First-principles data

We ran r²SCAN with spin–orbit coupling on electrons in K3ScSi2O7 (space group P63/mmc) and found that its Seebeck coefficient α for a doping density of 1e+18/cm³ at 600 K is -525 uV/K, its Seebeck coefficient α for a doping density of 1e+19/cm³ at 600 K is -329 uV/K, its Seebeck coefficient α for a doping density of 1e+20/cm³ at 600 K is -148 uV/K and its Seebeck coefficient α for a doping density of 1e+21/cm³ at 600 K is -38 uV/K.
We ran HSE06 with spin–orbit coupling on n-type carriers in SrTeO3·H2O (space group P21/c) and found that its Seebeck coefficient α for a doping density of 1e+18/cm³ at 600 K is -683 uV/K, its Seebeck coefficient α for a doping density of 1e+19/cm³ at 600 K is -485 uV/K, its Seebeck coefficient α for a doping density of 1e+20/cm³ at 600 K is -290 uV/K and its Seebeck coefficient α for a doping density of 1e+21/cm³ at 600 K is -116 uV/K.
We ran HSE06 with spin–orbit coupling on n-type carriers in AsTeSe (space group C2/m) and found that its Seebeck coefficient α for a doping density of 1e+18/cm³ at 600 K is -473 uV/K, its Seebeck coefficient α for a doping density of 1e+19/cm³ at 600 K is -360 uV/K, its Seebeck coefficient α for a doping density of 1e+20/cm³ at 600 K is -212 uV/K and its Seebeck coefficient α for a doping density of 1e+21/cm³ at 600 K is -91 uV/K.
When hole transport in Tl4O3 (space group P21/m) is calculated with r²SCAN with spin–orbit coupling (remark: The undoped crystal's own electrons and holes change the coefficient by 10 μV/K or more up to 10¹⁹ per cm³ at 900 K, and the second set's often at heavier doping and lower temperature too. Those values hang on the gap, and on giving electrons and holes the same relaxation time. r2SCAN usually makes a gap too narrow. HSE06 gives these bands a gap of 1.19 eV), the Seebeck coefficient α for a doping density of 1e+18/cm³ at 600 K is 630 uV/K, the Seebeck coefficient α for a doping density of 1e+19/cm³ at 600 K is 434 uV/K, the Seebeck coefficient α for a doping density of 1e+20/cm³ at 600 K is 247 uV/K and the Seebeck coefficient α for a doping density of 1e+21/cm³ at 600 K is 111 uV/K.
We ran HSE06 with spin–orbit coupling on holes in HgZn3S4 (space group P-43m) and found that its Seebeck coefficient α for a doping density of 1e+18/cm³ at 600 K is 692 uV/K, its Seebeck coefficient α for a doping density of 1e+19/cm³ at 600 K is 494 uV/K, its Seebeck coefficient α for a doping density of 1e+20/cm³ at 600 K is 300 uV/K and its Seebeck coefficient α for a doping density of 1e+21/cm³ at 600 K is 129 uV/K.
When hole transport in NbAlCa2O6 (space group P21/c) is calculated with HSE06 with spin–orbit coupling, the Seebeck coefficient α for a doping density of 1e+18/cm³ at 600 K is 859 uV/K, the Seebeck coefficient α for a doping density of 1e+19/cm³ at 600 K is 661 uV/K, the Seebeck coefficient α for a doping density of 1e+20/cm³ at 600 K is 462 uV/K and the Seebeck coefficient α for a doping density of 1e+21/cm³ at 600 K is 266 uV/K.
We ran r²SCAN with spin–orbit coupling on hole transport in beta-VNaO3 (space group Pnma) (remark: The holes are so heavy that they may hop rather than move in bands, which the calculation assumes) and found that its Seebeck coefficient α for a doping density of 1e+18/cm³ at 600 K is 898 uV/K, its Seebeck coefficient α for a doping density of 1e+19/cm³ at 600 K is 700 uV/K, its Seebeck coefficient α for a doping density of 1e+20/cm³ at 600 K is 501 uV/K and its Seebeck coefficient α for a doping density of 1e+21/cm³ at 600 K is 303 uV/K.
When hole transport in ThOSe (space group P4/nmm) is calculated with HSE06 with spin–orbit coupling, the Seebeck coefficient α for a doping density of 1e+18/cm³ at 600 K is 493 uV/K, the Seebeck coefficient α for a doping density of 1e+19/cm³ at 600 K is 301 uV/K, the Seebeck coefficient α for a doping density of 1e+20/cm³ at 600 K is 150 uV/K and the Seebeck coefficient α for a doping density of 1e+21/cm³ at 600 K is 53 uV/K.
When electrons in Bi3W2SbO12 (space group P1) is calculated with r²SCAN with spin–orbit coupling, the Seebeck coefficient α for a doping density of 1e+18/cm³ at 600 K is -617 uV/K, the Seebeck coefficient α for a doping density of 1e+19/cm³ at 600 K is -419 uV/K, the Seebeck coefficient α for a doping density of 1e+20/cm³ at 600 K is -225 uV/K and the Seebeck coefficient α for a doping density of 1e+21/cm³ at 600 K is -69 uV/K.
We ran HSE06 with spin–orbit coupling on electrons in RuSe2 (space group Pa-3) and found that its Seebeck coefficient α for a doping density of 1e+18/cm³ at 600 K is -446 uV/K, its Seebeck coefficient α for a doping density of 1e+19/cm³ at 600 K is -252 uV/K and its Seebeck coefficient α for a doping density of 1e+20/cm³ at 600 K is -93 uV/K.
We ran HSE06 with spin–orbit coupling on hole transport in PbSO3 (space group P21/m) and found that its Seebeck coefficient α for a doping density of 1e+18/cm³ at 600 K is 668 uV/K, its Seebeck coefficient α for a doping density of 1e+19/cm³ at 600 K is 470 uV/K, its Seebeck coefficient α for a doping density of 1e+20/cm³ at 600 K is 274 uV/K and its Seebeck coefficient α for a doping density of 1e+21/cm³ at 600 K is 100 uV/K.
When hole transport in ordered Hf0.75Zr0.25S2 (space group R-3m) is calculated with HSE06 with spin–orbit coupling, the Seebeck coefficient α for a doping density of 1e+18/cm³ at 600 K is 681 uV/K, the Seebeck coefficient α for a doping density of 1e+19/cm³ at 600 K is 483 uV/K, the Seebeck coefficient α for a doping density of 1e+20/cm³ at 600 K is 286 uV/K and the Seebeck coefficient α for a doping density of 1e+21/cm³ at 600 K is 105 uV/K.
We ran r²SCAN with spin–orbit coupling on hole transport in Bi2Pd3Se2 (space group C2/m) (remark: The undoped crystal's own electrons and holes change the coefficient by 10 μV/K or more up to 10²¹ per cm³ at 300 K, up to 10²¹ at 600 K and up to 10²¹ at 900 K, and the second set's often at heavier doping and lower temperature too. Those values, of which some even have their sign reversed, hang on the overlap, and on giving electrons and holes the same relaxation time. r2SCAN can close a real gap. HSE06 gives these bands no gap) and found that its Seebeck coefficient α for a doping density of 1e+18/cm³ at 600 K is -11 uV/K, its Seebeck coefficient α for a doping density of 1e+19/cm³ at 600 K is -11 uV/K, its Seebeck coefficient α for a doping density of 1e+20/cm³ at 600 K is -11 uV/K and its Seebeck coefficient α for a doping density of 1e+21/cm³ at 600 K is -17 uV/K.
When hole transport in ScI3O9 (space group R-3) is calculated with HSE06 with spin–orbit coupling (remark: The holes are so heavy that they may hop rather than move in bands, which the calculation assumes), the Seebeck coefficient α for a doping density of 1e+18/cm³ at 600 K is 819 uV/K, the Seebeck coefficient α for a doping density of 1e+19/cm³ at 600 K is 621 uV/K, the Seebeck coefficient α for a doping density of 1e+20/cm³ at 600 K is 422 uV/K and the Seebeck coefficient α for a doping density of 1e+21/cm³ at 600 K is 223 uV/K.
When hole transport in Y4O4S3 (space group Amm2) is calculated with r²SCAN with spin–orbit coupling, the Seebeck coefficient α for a doping density of 1e+18/cm³ at 600 K is 621 uV/K, the Seebeck coefficient α for a doping density of 1e+19/cm³ at 600 K is 424 uV/K, the Seebeck coefficient α for a doping density of 1e+20/cm³ at 600 K is 232 uV/K and the Seebeck coefficient α for a doping density of 1e+21/cm³ at 600 K is 71 uV/K.
When n-type carriers in NdTlSe2 (space group R-3m) is calculated with r²SCAN with spin–orbit coupling, the Seebeck coefficient α for a doping density of 1e+18/cm³ at 600 K is -702 uV/K, the Seebeck coefficient α for a doping density of 1e+19/cm³ at 600 K is -504 uV/K, the Seebeck coefficient α for a doping density of 1e+20/cm³ at 600 K is -308 uV/K and the Seebeck coefficient α for a doping density of 1e+21/cm³ at 600 K is -123 uV/K.
We ran HSE06 with spin–orbit coupling on n-type carriers in Al2CaTe4 (space group P4/nbm) and found that its Seebeck coefficient α for a doping density of 1e+18/cm³ at 600 K is -444 uV/K, its Seebeck coefficient α for a doping density of 1e+19/cm³ at 600 K is -257 uV/K and its Seebeck coefficient α for a doping density of 1e+20/cm³ at 600 K is -120 uV/K.
We ran r²SCAN with spin–orbit coupling on n-type carriers in Bi2SiO5 (space group C2/c) and found that its Seebeck coefficient α for a doping density of 1e+18/cm³ at 600 K is -679 uV/K, its Seebeck coefficient α for a doping density of 1e+19/cm³ at 600 K is -481 uV/K, its Seebeck coefficient α for a doping density of 1e+20/cm³ at 600 K is -285 uV/K and its Seebeck coefficient α for a doping density of 1e+21/cm³ at 600 K is -99 uV/K.
When holes in BiGaO3 (space group R3c) is calculated with HSE06 with spin–orbit coupling, the Seebeck coefficient α for a doping density of 1e+18/cm³ at 600 K is 817 uV/K, the Seebeck coefficient α for a doping density of 1e+19/cm³ at 600 K is 618 uV/K, the Seebeck coefficient α for a doping density of 1e+20/cm³ at 600 K is 421 uV/K and the Seebeck coefficient α for a doping density of 1e+21/cm³ at 600 K is 227 uV/K.
When hole transport in Re2BiO6 (space group C2/c) is calculated with HSE06 with spin–orbit coupling, the Seebeck coefficient α for a doping density of 1e+18/cm³ at 600 K is -13 uV/K, the Seebeck coefficient α for a doping density of 1e+19/cm³ at 600 K is -13 uV/K, the Seebeck coefficient α for a doping density of 1e+20/cm³ at 600 K is -14 uV/K and the Seebeck coefficient α for a doping density of 1e+21/cm³ at 600 K is -16 uV/K.
When holes in TbN (space group Fm-3m) is calculated with r²SCAN with spin–orbit coupling (remark: The undoped crystal's own electrons and holes change the coefficient by 10 μV/K or more up to 10¹⁹ per cm³ at 600 K and up to 10²⁰ at 900 K, and the second set's often at heavier doping and lower temperature too. Those values, of which some even have their sign reversed, hang on the gap, and on giving electrons and holes the same relaxation time. r2SCAN usually makes a gap too narrow. In the DFT code and without spin-orbit coupling, HSE06 gives these bands a gap of 0.79 eV), the Seebeck coefficient α for a doping density of 1e+18/cm³ at 600 K is -106 uV/K, the Seebeck coefficient α for a doping density of 1e+19/cm³ at 600 K is 298 uV/K, the Seebeck coefficient α for a doping density of 1e+20/cm³ at 600 K is 228 uV/K and the Seebeck coefficient α for a doping density of 1e+21/cm³ at 600 K is 118 uV/K.
We ran hybrid DFT (HSE06) on hole transport in CsK2HoP2O8 (space group P-3m1) (remark: The holes are so heavy that they may hop rather than move in bands, which the calculation assumes) and found that its Seebeck coefficient α for a doping density of 1e+18/cm³ at 600 K is 842 uV/K, its Seebeck coefficient α for a doping density of 1e+19/cm³ at 600 K is 644 uV/K, its Seebeck coefficient α for a doping density of 1e+20/cm³ at 600 K is 445 uV/K and its Seebeck coefficient α for a doping density of 1e+21/cm³ at 600 K is 246 uV/K.
We ran r²SCAN with spin–orbit coupling on hole transport in Ta3SBr7 (space group Cm) (remark: The undoped crystal's own electrons and holes change the coefficient by 10 μV/K or more up to 10¹⁸ per cm³ at 600 K and up to 10¹⁹ at 900 K, and the second set's often at heavier doping and lower temperature too. Those values, of which some even have their sign reversed, hang on the gap, and on giving electrons and holes the same relaxation time. r2SCAN usually makes a gap too narrow. HSE06 gives these bands a gap of 1.58 eV; The holes are so heavy that they may hop rather than move in bands, which the calculation assumes) and found that its Seebeck coefficient α for a doping density of 1e+18/cm³ at 600 K is 746 uV/K, its Seebeck coefficient α for a doping density of 1e+19/cm³ at 600 K is 583 uV/K, its Seebeck coefficient α for a doping density of 1e+20/cm³ at 600 K is 384 uV/K and its Seebeck coefficient α for a doping density of 1e+21/cm³ at 600 K is 181 uV/K.
We ran r²SCAN with spin–orbit coupling on n-type carriers in ordered In0.5Al0.5P (space group P-4m2) and found that its Seebeck coefficient α for a doping density of 1e+18/cm³ at 600 K is -590 uV/K, its Seebeck coefficient α for a doping density of 1e+19/cm³ at 600 K is -394 uV/K, its Seebeck coefficient α for a doping density of 1e+20/cm³ at 600 K is -215 uV/K and its Seebeck coefficient α for a doping density of 1e+21/cm³ at 600 K is -82 uV/K.